formula  space group  case  method  remark  result
cubic Ba4Sb3  I-43d, cubic  -  rSCAN  -  density of states within about 0.4 eV of the Fermi level 0.949 states/eV per atom
tetragonal ZrTi2Al5  I4/mmm, tetragonal  Ge-for-Al substitution (Ge_Al) (next to 8 Al and 4 Zr), 1 out of 25  r²SCAN  -  density of states within about 0.4 eV of the Fermi level 0.478 states/eV per atom
TiVSi4  C2/m  neutral Ti vacancy, 36-atom cell  LDA  -  density of states within about 0.4 eV of the Fermi level 0.412 states/eV per atom
trigonal Ti9Zn3C2N  P-3m1, trigonal  -  r²SCAN+D3(BJ)  -  density of states within about 0.4 eV of the Fermi level 0.588 states/eV per atom; energy of mixing from Ti3ZnN and Ti3ZnC in the Pm-3m structure -1.994 meV/atom
cubic ScTaFe4  F-43m, cubic  neutral antisite Ta on the Sc sublattice (Ta_Sc), 24-site supercell  r²SCAN+rVV10  -  density of states within about 0.4 eV of the Fermi level 0.626 states/eV per atom; spin polarisation near the Fermi level 9.80 %; net spin moment of the cell 29.72 μB; largest spin moment on one atom 2.424 μB
ZrNi4Ag  F-43m  neutral Ag-on-Ni antisite, 24-atom cell  GGA-PBEsol  -  density of states within about 0.4 eV of the Fermi level 0.691 states/eV per atom
tetragonal Pd2Ag2Al  I4/mmm, tetragonal  -  HSE  -  density of states within about 0.4 eV of the Fermi level 0.225 states/eV per atom
tetragonal CrPt6In  P4/mmm, tetragonal  neutral antisite Cr on the Pt sublattice (Cr_Pt) (next to 4 Cr and 8 Pt), 32-site supercell  GGA-PBEsol  doubtful  density of states within about 0.4 eV of the Fermi level 0.856 states/eV per atom; spin polarisation near the Fermi level 37.12 %; net spin moment of the cell 6.966 μB; largest spin moment on one atom 2.384 μB
Nb5Pd2  I4/mmm  neutral H interstitial, 35-atom cell  r²SCAN+SOC  -  density of states within about 0.4 eV of the Fermi level 0.833 states/eV per atom
Mo3Ir  Pm-3n  Sc substituting for Ir, 1 in 8  GAM  -  density of states within about 0.4 eV of the Fermi level 1.053 states/eV per atom
tetragonal Ca2RuRh3Si4  P-4m2, tetragonal  -  GGA-PBEsol  -  density of states within about 0.4 eV of the Fermi level 0.390 states/eV per atom
monoclinic SrCa2Zn2  C2/m, monoclinic  Ba-for-Sr substitution (Ba_Sr), 1 out of 5  r²SCAN+SOC  -  density of states within about 0.4 eV of the Fermi level 0.808 states/eV per atom